Simulation summary

| Formula | Symmetry | Case | Theory | First inflection of the B K edge with a whole hole [eV] | First peak of the B K edge with a whole hole [eV] | Cross-section at the first peak of the B K edge with a whole hole [Mb] | Tallest peak of the B K edge with a whole hole [eV] |
|---|---|---|---|---|---|---|---|
| LiBO2 | I-42d | element: B, hole: whole | r2SCAN, with a whole hole | 197.3 | 197.8 | 18.735 | 197.8 |